DFT results

Within PET-MAD-S 1.6 (machine-learned potential), Cs$_2$AgF$_5$ (space group #123) is found to have an elastic constant C44 of 9.84 GPa, a Poisson's ratio (Hill average) of 0.303, a longitudinal speed of sound in a polycrystal of 2.665 km/s, a transverse speed of sound in a polycrystal of 1.418 km/s and an elastic Debye temperature of 168.0 K. Ta$_2$Pt (space group #140) was studied in PET-OMat-S (machine-learned potential), where its elastic constant C44 equals 97.49 GPa, its Poisson's ratio (Hill average) equals 0.316, its longitudinal speed of sound in a polycrystal equals 4.530 km/s, its transverse speed of sound in a polycrystal equals 2.350 km/s and its elastic Debye temperature equals 300.3 K. Within hybrid DFT (HSE06), SrCuCl$_4$ (space group #140) (remark: not the ground state) is found to have an elastic constant C44 of 7.84 GPa, a largest spin moment on one atom of 0.651 μB, a Poisson's ratio (Hill average) of 0.341, a longitudinal speed of sound in a polycrystal of 4.055 km/s, a transverse speed of sound in a polycrystal of 1.991 km/s and an elastic Debye temperature of 226.6 K. SrMgPd$_2$Zn (space group #119) was studied in PET-MAD-S 1.6 (machine-learned potential), where its elastic constant C44 equals 26.96 GPa, its Poisson's ratio (Hill average) equals 0.340, its longitudinal speed of sound in a polycrystal equals 3.927 km/s, its transverse speed of sound in a polycrystal equals 1.932 km/s and its elastic Debye temperature equals 235.1 K. In7As5Sb2 (space group I-4m2) was studied in PET-OMat-S (machine-learned potential), where its elastic constant C44 equals 29.77 GPa, its Poisson's ratio (Hill average) equals 0.285, its Vickers hardness (empirical estimate) equals 3.338 GPa, its longitudinal speed of sound in a polycrystal equals 3.707 km/s, its transverse speed of sound in a polycrystal equals 2.034 km/s and its elastic Debye temperature equals 213.6 K. Within DFT (PBEsol), Fe3GaSn2 (space group P6/mmm) is found to have an elastic constant C44 of 61.14 GPa, a largest spin moment on one atom of 1.897 μB, a Poisson's ratio (Hill average) of 0.275, a longitudinal speed of sound in a polycrystal of 5.241 km/s, a transverse speed of sound in a polycrystal of 2.919 km/s and an elastic Debye temperature of 381.8 K. RuNi$_2$AgAl$_4$ (space group #123) was studied in SevenNet-0 (machine-learned potential), where its elastic constant C44 equals 51.59 GPa, its Poisson's ratio (Hill average) equals 0.399, its longitudinal speed of sound in a polycrystal equals 5.464 km/s, its transverse speed of sound in a polycrystal equals 2.239 km/s and its elastic Debye temperature equals 317.5 K. NbTiMn$_4$ (space group #216) was studied in DFT (r2SCAN) (remark: doubtful), where its elastic constant C44 equals 95.76 GPa, its largest spin moment on one atom equals 1.953 μB, its Poisson's ratio (Hill average) equals 0.268, its longitudinal speed of sound in a polycrystal equals 6.326 km/s, its transverse speed of sound in a polycrystal equals 3.561 km/s and its elastic Debye temperature equals 496.3 K. Within SG4, Al$_3$B$_3$As$_4$Sb$_2$ (space group #156) is found to have an elastic constant C44 of 29.90 GPa, a Poisson's ratio (Hill average) of 0.294, a Vickers hardness (empirical estimate) of 5.963 GPa, a longitudinal speed of sound in a polycrystal of 5.391 km/s, a transverse speed of sound in a polycrystal of 2.912 km/s and an elastic Debye temperature of 359.4 K. ZnSc$_2$Hf (space group #123) was studied in PET-MAD-S 1.6 (machine-learned potential), where its elastic constant C44 equals 60.39 GPa, its Poisson's ratio (Hill average) equals 0.264, its longitudinal speed of sound in a polycrystal equals 4.287 km/s, its transverse speed of sound in a polycrystal equals 2.429 km/s and its elastic Debye temperature equals 291.5 K. MgCuZn$_2$ (space group #123) was studied in PET-OMAD-S (machine-learned potential), where its elastic constant C44 equals 67.64 GPa, its Poisson's ratio (Hill average) equals 0.326, its longitudinal speed of sound in a polycrystal equals 4.375 km/s, its transverse speed of sound in a polycrystal equals 2.224 km/s and its elastic Debye temperature equals 304.8 K. Within rVV10, Pb2MnI6 (space group P-31m) is found to have an elastic constant C44 of 5.86 GPa, a largest spin moment on one atom of 4.533 μB and a Poisson's ratio (Hill average) of 0.315. IrRh$_2$Ga$_3$ (space group #123) was studied in PET-OMat-S (machine-learned potential), where its elastic constant C44 equals 69.11 GPa, its Poisson's ratio (Hill average) equals 0.362, its longitudinal speed of sound in a polycrystal equals 4.701 km/s, its transverse speed of sound in a polycrystal equals 2.185 km/s and its elastic Debye temperature equals 303.1 K. Within PET-MAD-S 1.6 (machine-learned potential), Mg$_2$LaCuP$_3$ (space group #194) is found to have an elastic constant C44 of 16.83 GPa, a Poisson's ratio (Hill average) of 0.317, a longitudinal speed of sound in a polycrystal of 5.224 km/s, a transverse speed of sound in a polycrystal of 2.707 km/s and an elastic Debye temperature of 321.5 K. Within DFT (PBEsol), Cd$_2$Zn$_3$S$_3$Te$_2$ (space group #160) is found to have an elastic constant C44 of 17.03 GPa, a Poisson's ratio (Hill average) of 0.338, a longitudinal speed of sound in a polycrystal of 4.006 km/s, a transverse speed of sound in a polycrystal of 1.983 km/s and an elastic Debye temperature of 227.5 K. CuAu-ordered CuInS$_2$ was studied in DFT (PBEsol), where its elastic constant C44 equals 35.59 GPa, its Poisson's ratio (Hill average) equals 0.345, its longitudinal speed of sound in a polycrystal equals 4.801 km/s, its transverse speed of sound in a polycrystal equals 2.333 km/s and its elastic Debye temperature equals 283.9 K. In experiments on CuInS2 (I-42d), the Debye temperature is 264 K (bulk). Ba$_3$La$_4$Se$_9$ (space group #146) was studied in SevenNet-l3i5 (machine-learned potential), where its elastic constant C44 equals 13.87 GPa, its Poisson's ratio (Hill average) equals 0.375, its longitudinal speed of sound in a polycrystal equals 3.347 km/s, its transverse speed of sound in a polycrystal equals 1.498 km/s and its elastic Debye temperature equals 151.7 K. Within PET-OMat-S (machine-learned potential), In$_3$Al$_2$N$_4$As (space group #160) is found to have an elastic constant C44 of 38.25 GPa, a Poisson's ratio (Hill average) of 0.318, a Vickers hardness (empirical estimate) of 6.794 GPa, a longitudinal speed of sound in a polycrystal of 5.551 km/s, a transverse speed of sound in a polycrystal of 2.867 km/s and an elastic Debye temperature of 378.8 K. Within PET-OMAD-S (machine-learned potential), Zr$_4$GaZnC$_2$ (space group #187) is found to have an elastic constant C44 of 51.66 GPa and a Poisson's ratio (Hill average) of 0.270. AgCuMgSnTe$_4$ (space group #82) was studied in MACE-MPA-0 (machine-learned potential), where its elastic constant C44 equals 17.19 GPa, its Poisson's ratio (Hill average) equals 0.351, its longitudinal speed of sound in a polycrystal equals 3.211 km/s, its transverse speed of sound in a polycrystal equals 1.537 km/s and its elastic Debye temperature equals 161.1 K. Ba$_4$Cd (space group #87) was studied in PET-OMat-S (machine-learned potential), where its elastic constant C44 equals 7.57 GPa, its Poisson's ratio (Hill average) equals 0.258, its longitudinal speed of sound in a polycrystal equals 2.182 km/s, its transverse speed of sound in a polycrystal equals 1.247 km/s and its elastic Debye temperature equals 109.5 K. Within PET-MAD-S 1.6 (machine-learned potential), RbLaIn$_2$I$_6$ (space group #146) is found to have an elastic constant C44 of 4.10 GPa, a Poisson's ratio (Hill average) of 0.403, a longitudinal speed of sound in a polycrystal of 1.738 km/s, a transverse speed of sound in a polycrystal of 0.701 km/s and an elastic Debye temperature of 64.37 K. Within DFT (PBEsol), MgTiAuLi (space group #216) is found to have an elastic constant C44 of 88.56 GPa, a Poisson's ratio (Hill average) of 0.232, a longitudinal speed of sound in a polycrystal of 4.925 km/s, a transverse speed of sound in a polycrystal of 2.911 km/s and an elastic Debye temperature of 381.4 K. LiYPtSn (space group F-43m) was studied in DFT (PBEsol), where its elastic constant C44 equals 75.52 GPa, its Poisson's ratio (Hill average) equals 0.270, its longitudinal speed of sound in a polycrystal equals 4.422 km/s, its transverse speed of sound in a polycrystal equals 2.483 km/s and its elastic Debye temperature equals 312.0 K. Ti$_3$MoC$_2$N$_2$ (space group #99) was studied in PET-OMAD-S (machine-learned potential), where its elastic constant C44 equals 119.9 GPa, its Poisson's ratio (Hill average) equals 0.257, its longitudinal speed of sound in a polycrystal equals 8.709 km/s, its transverse speed of sound in a polycrystal equals 4.981 km/s and its elastic Debye temperature equals 773.2 K. Within GFN1-xTB (tight binding), ordered Sn$_{0.3}$Ge$_{0.1}$Si$_{0.6}$ (space group #160) is found to have an elastic constant C44 of 23.96 GPa, a Poisson's ratio (Hill average) of 0.324, a Vickers hardness (empirical estimate) of 4.102 GPa, a longitudinal speed of sound in a polycrystal of 5.115 km/s, a transverse speed of sound in a polycrystal of 2.608 km/s and an elastic Debye temperature of 298.2 K. BaZnGa (space group #129) was studied in MACE-MPA-0 (machine-learned potential), where its elastic constant C44 equals 16.65 GPa, its Poisson's ratio (Hill average) equals 0.202, its longitudinal speed of sound in a polycrystal equals 2.723 km/s, its transverse speed of sound in a polycrystal equals 1.663 km/s and its elastic Debye temperature equals 179.1 K. ordered W$_{0.5}$Mo$_{1.5}$Nb (space group #123) was studied in PET-OMAD-S (machine-learned potential), where its elastic constant C44 equals 63.03 GPa, its Poisson's ratio (Hill average) equals 0.344, its longitudinal speed of sound in a polycrystal equals 5.397 km/s, its transverse speed of sound in a polycrystal equals 2.633 km/s and its elastic Debye temperature equals 349.2 K. MgHgZn2Te4 (space group R3m) was studied in PET-OMat-S (machine-learned potential), where its elastic constant C44 equals 13.79 GPa, its Poisson's ratio (Hill average) equals 0.311, its longitudinal speed of sound in a polycrystal equals 3.251 km/s, its transverse speed of sound in a polycrystal equals 1.702 km/s and its elastic Debye temperature equals 177.5 K. Within HSEsol+SOC, YRu (space group Pm-3m) is found to have an elastic constant C44 of 44.62 GPa, a Poisson's ratio (Hill average) of 0.306, a longitudinal speed of sound in a polycrystal of 4.960 km/s, a transverse speed of sound in a polycrystal of 2.621 km/s and an elastic Debye temperature of 328.0 K. Within hybrid DFT (HSE06), HfNiCuAl (space group #216) is found to have an elastic constant C44 of 71.64 GPa, a Poisson's ratio (Hill average) of 0.333, a longitudinal speed of sound in a polycrystal of 4.924 km/s, a transverse speed of sound in a polycrystal of 2.465 km/s and an elastic Debye temperature of 338.9 K. Hf3PtZn2 (space group P-3m1) was studied in PET-OMat-S (machine-learned potential), where its elastic constant C44 equals 22.66 GPa, its Poisson's ratio (Hill average) equals 0.405, its longitudinal speed of sound in a polycrystal equals 3.564 km/s, its transverse speed of sound in a polycrystal equals 1.421 km/s and its elastic Debye temperature equals 182.2 K.